Calculated properties

Calculations on a surface Ti atom (bonded to 3 N, and to 2 F of the adsorbate; 0.9 Å above the adsorbate-free surface's top heavy atom) beside reacted SF6 (split into F4S (with no bond to the surface) and 2 × F (on Ti)) on fully NH-covered TiN(111), with NH on the N sites that continue the bulk lattice (coverage 1.08 per nm²) with RPBE ΔSCF on r2SCAN+rVV10 geometries (remark: its lab check passed, but had no case like this; an idealized termination; its calibration, in a metal, may not carry over; other products may be lower) yield a core-level Ti 2p3/2 binding energy (from the Fermi level, calibrated to one measured line) of 456.04 eV.
With r2SCAN ΔSCF on r2SCAN+rVV10 geometries, we obtain for an O atom (bonded to C and Ti, and to Si of the surface; one of 3 alike) of intact adsorbed Ti(OMe)4 on clean NiSi(010) (Pnma setting, b the shortest axis) (coverage 0.89 per nm²) (remark: not checked against measurements; the thin slab distorts; the surface is metastable, as it has a lower form; partly dissociated, with a bond stretched by over 18%) a core-level O 1s binding-energy shift (relative to O bonded to C and Ti in gaseous Ti(OMe)4, after adding the adsorbate-free surface's work function) of 0.61 eV, an initial-state part of the O 1s shift (relative to O bonded to C and Ti in gaseous Ti(OMe)4, after adding the adsorbate-free surface's work function) of 2.69 eV and a final-state (screening) part of the O 1s shift (relative to O bonded to C and Ti in gaseous Ti(OMe)4, after adding the adsorbate-free surface's work function) of -2.08 eV.
Calculations on the Sc_Mg–B_Mg pair in periclase (magnesium oxide) (charge +1, spin 1/2, about Cs symmetry, nucleus: O with 1 B at 1.54 Å and 5 Mg at 2.10 to 2.38 Å, 1.54 Å from the atom with the most spin) with PBEsol on HSE06 geometries yield an isotropic ¹⁷O hyperfine coupling a of -75.4 MHz, an axial ¹⁷O hyperfine coupling b (A∥ = a + 2b) of -5.29 MHz, a quadrupole coupling eQVzz/h of ¹⁷O of -4.20 MHz and a net spin on the atom (in its Voronoi cell) of 0.043 electrons.
Calculations on the recoil ejection of Cl from the surface of p(2×2)-reconstructed Ge(100) slab (initially adsorbate-free, tilted dimers) with HCl added at an areal density of 0.8 nm⁻² (kick along the outward normal to the Cl atom, which has 1 Cl-Ge bond to the surface and is outermost, 1.28 nm² cell at 0 K, one trajectory after a recoil of 4.011 eV) with r2SCAN molecular dynamics yield a kinetic energy of the Cl along the normal (at 13.13 fs) of 3.11 eV, a kinetic energy of the Cl along the normal (at 24.12 fs) of 2.27 eV, a kinetic energy of the Cl along the normal (at 41.72 fs) of 1.40 eV, a kinetic energy of the Cl along the normal (at 61.52 fs) of 0.93 eV and a kinetic energy of the Cl along the normal (at 83.52 fs) of 0.71 eV.
Calculations on aqueous [Pt(C2H4NO2)2] (square planar, singlet, ligand bound by 2 amine N and 2 carboxyl O; ligand, in any protonation state: glycinate) with B3LYP-D4/C-PCM with no outer waters yield a bond length from Pt to the ligand's carboxyl O of 2.042 Å and a bond length from Pt to the ligand's amine N of 2.047 Å.
Calculations on aniline adsorbed on bare Si(111), with adatoms and rest atoms (2×2) (coverage 0.65 per nm², intact) with RPBE-D3//r2SCAN+rVV10 (remark: the same calculation in r2SCAN+rVV10 missed its lab check) yield an adsorption energy (negative if bound) of -0.86 eV.
Calculations on the reaction ZrI3* + F* + HI(g) → ZrI4* + HF(g) at a top Zr atom (originally bonded to 6 F) on non-crystalline ZrF4 (1.39 nm² cell) with rev-vdW-DF2//r2SCAN+rVV10 (remark: not checked against measurements; one site of one small amorphous model) yield a reaction energy of the ligand's uptake of 0.39 eV.
With transition-state theory on HSE06-D3(BJ)//r2SCAN+rVV10, we obtain for the reaction CH3* + H* → CH4(g) (recombinative desorption) at facing atoms of two dimer rows (Ge-CH3 and Sn-H) on otherwise clean Ge(001)-2×1 (2.56 nm² cell) (remark: r2SCAN+rVV10 missed its lab check on barriers) a log10 of the rate constant of crossing the barrier in s⁻¹ (300 °C) of -3.7, a log10 of the rate constant of crossing the barrier in s⁻¹ (400 °C) of -1.2 and a log10 of the rate constant of crossing the barrier in s⁻¹ (500 °C) of 0.6.
With r2SCAN with half a core hole, we obtain for an O atom (neighbours Ga at 1.83 Å (which has 4 O), Zn at 1.92 Å (4 O), In at 2.09 Å (6 O)) in amorphous In-Ga-Zn oxide (In:Ga:Zn = 2:3:1) (defect-free, quenched sample 7, 1 eV broadening, energy scale calibrated to ZnO's measured peak) (remark: not checked against measurements; a learned potential made the glass) a peak cross-section of the O K-edge absorption (the only peak) of 1.07 Mb.
Calculations on Sb substituted at the Ta position in non-crystalline Ni50Ta50 (mean over sites) with r2SCAN (remark: not checked against measurements; a learned potential made the glass; only 2 sites gave a value; sites were chosen for an easy hop of the host's atom) yield a binding energy to a neighbouring Ta vacancy (positive if they attract) of 0.62 eV and a barrier to hop into a neighbouring Ta vacancy of 0.47 eV.
With r2SCAN + one-dimensional multiphonon theory with HSE06 coupling, we obtain for the H_i–Al_Si pair in beta-silicon nitride in P6_3/m (net spin 0 μB at charge 0 and 1 μB at charge -1, in a metastable form at charge -1) (remark: one charge is never the lowest (negative U); one charge would lose its carrier to a band; from an extrapolated curve; such values missed their lab check badly, and real capture can be far faster) a direct multiphonon capture cross-section at 300 K (electron capture at charge 0) of 5e-20 cm².
Calculations on Ga at the Σ9 symmetric tilt boundary with GB plane (221) and tilt axis [1-10] in bcc Mo (substituting for Mo 0.8 Å from the boundary plane, one solute atom per 0.89 nm²) with r2SCAN (remark: this method missed its lab check) yield a segregation energy from a substitutional site in bulk Mo (negative if bound) of -0.64 eV.
Calculations on the point defect B_i in sphalerite (zinc sulphide) with r2SCAN yield a distance from the B atom to its nearest neighbour, S (charge +3) of 1.83 Å, a distance from the B atom to its nearest neighbour, S (charge +1) of 1.65 Å, a distance from the B atom to its nearest neighbour, S (charge 0) of 1.72 Å and a distance from the B atom to its nearest neighbour, S (charge -1) of 1.78 Å.
Calculations on a vacuum-separated HfO2 (001) slab containing 6 cation planes and constructed from the antipolar orthorhombic structure (space group Pbca) (indexed on a 10.0 × 5.2 × 5.0 Å cell, bare, doped with 1 Ti for Hf per 52 Å² cell, dopants in the second cation layer) with r2SCAN on r2SCAN+rVV10 geometries (remark: not checked against measurements) yield a solution energy (taking up rutile TiO2 and giving off monoclinic HfO2) of 0.300 eV per Ti and a change on doping in the vacuum-level step (face near the dopants minus far face) of -0.20 eV.
Calculations on a C atom (bonded to 2 H, N and C; one of 4 alike) of intact adsorbed SiH2(NEt2)2 on OH-terminated amorphous Al2O3 (7.2 OH nm⁻²) (coverage 0.45 per nm²) with PBEsol ΔSCF on r2SCAN+rVV10 geometries (remark: not checked against measurements; one small patch, and a learned potential made the glass; the surface is metastable, as it has a lower form) yield a core-level C 1s binding-energy shift (relative to C bonded to 2 H, N and C in gaseous SiH2(NEt2)2) of -0.18 eV.
With optB88-vdW//rev-vdW-DF2, we obtain for the reaction Rh(acac)3* → Rh(acac)2* + acac* on Rh(111) precovered with 3.2 C2H5 per nm² (1.57 nm² cell, acac: acetylacetonate) (remark: the same calculation in rev-vdW-DF2 missed its lab check on clean surfaces' barriers; any barrier to entering the layer is left out; DFT didn't follow the whole path) an energy of the transition state relative to the gas-phase reactant of -0.32 eV.